At the DFT-PBEsol level, Na5InS4 (space group P21/m) (+1.5% biaxial strain in the (010) plane) shows an average volume per atom of 23 Å³ per atom.
According to DFT-PBEsol, MgZn2-type CaLi$_2$ (with the lattice vectors of CaMg$_2$) has a near-Fermi-level density of states (DOS, window half-width ≈ 0.4 eV) of 0.715 states/eV per atom, a G$_H$ of 8.17 GPa, an E$_{VRH}$ of 20.79 GPa, an elastic stiffness coefficient c$_{11}$ of 27.00 GPa, an elastic stiffness coefficient c$_{12}$ of 9.80 GPa and an elastic stiffness coefficient c$_{13}$ of 8.38 GPa.